Ga4Se3S (space group Cm), Cm order with 50% unlike pairs by PET-OMat-S+D3(BJ) (machine-learned potential) → energy measured from that of the Cm ordering with an unlike-pair fraction of 39% -1.584 meV atom⁻¹